Compound & System & Theory & Remark & E_elec(products) − E_elec(reactants) [eV] & Thermodynamic driving force as ΔG of reaction at 200 °C, each gas at 1 bar [eV] & Thermodynamic driving force as ΔG of reaction at 300 °C, each gas at 1 bar [eV] & Thermodynamic driving force as ΔG of reaction at 400 °C, each gas at 1 bar [eV] \\
\hline
the reaction W((CH3)3CN)2(N(CH3)2)2(g) + 6 O2(g) → W(s) + 12 CO(g) + 15 H2(g) + 2 N2(g) & - & rev-vdW-DF2 & this method missed its lab check, putting depositions too far uphill & -2.82 & -20.84 & -23.84 & -26.86 \\
reaction Ru(CH2CHCHCH2)(PhEt)(g) + 13 O2(g) → Ru(s) + 12 CO2(g) + 6 H2(g) + 2 H2O(g) & PhEt: ethylbenzene & RPBE//rev-vdW-DF2 & this method missed its lab check, putting depositions too far uphill & -51.78 & -55.73 & -56.40 & -57.10 \\
reaction Mo((CH3)3CN)2(N(CH3)2)2(g) + 2 SiH3N(CH3)2(g) → MoSi2(s) + 2 CH3C(CH2)CH3(g) + 2 CH3NCH2(g) + 4 HCN(g) + 9 H2(g) & - & RPBE//rev-vdW-DF2 & this method missed its lab check, putting depositions too far uphill & 8.15 & -2.86 & -4.75 & -6.66 \\